Na2PdAuIn4 [Amm2]
functional: r2SCAN
⟨V_Bader⟩(Na): 9.4 Å³
⟨V_Bader⟩(Pd): 25.6 Å³
⟨V_Bader⟩(Au): 29.4 Å³
⟨V_Bader⟩(In): 26.7 Å³

orthorhombic Ca3Al2Ge3 [No. 62]
functional: r2SCAN
⟨V_Bader⟩(Ca): 14.6 Å³
⟨V_Bader⟩(Al): 11.9 Å³
⟨V_Bader⟩(Ge): 38.2 Å³

tetragonal BaMgRhSi [No. 129]
functional: r2SCAN
⟨V_Bader⟩(Ba): 31.9 Å³
⟨V_Bader⟩(Mg): 36.1 Å³
⟨V_Bader⟩(Rh): 20.4 Å³
⟨V_Bader⟩(Si): 21.2 Å³

Sr2PdSi [Amm2]
functional: r2SCAN
⟨V_Bader⟩(Sr): 22.4 Å³
⟨V_Bader⟩(Pd): 35.4 Å³
⟨V_Bader⟩(Si): 34.1 Å³

orthorhombic Ti7P2S2 [No. 44]
functional: r2SCAN
⟨V_Bader⟩(Ti): 11.6 Å³
⟨V_Bader⟩(P): 21.0 Å³
⟨V_Bader⟩(S): 19.1 Å³

Mg8Ni2In [C2/m]
functional: r2SCAN
⟨V_Bader⟩(Mg): 9.1 Å³
⟨V_Bader⟩(Ni): 48.4 Å³
⟨V_Bader⟩(In): 51.9 Å³

TiTa3Mo [Cm]
functional: r2SCAN
⟨V_Bader⟩(Ti): 11.2 Å³
⟨V_Bader⟩(Ta): 18.5 Å³
⟨V_Bader⟩(Mo): 19.6 Å³

rhombohedral RbLaSe2 [No. 166]
functional: r²SCAN+rVV10
⟨V_Bader⟩(Rb): 29.2 Å³
⟨V_Bader⟩(La): 22.5 Å³
⟨V_Bader⟩(Se): 41.5 Å³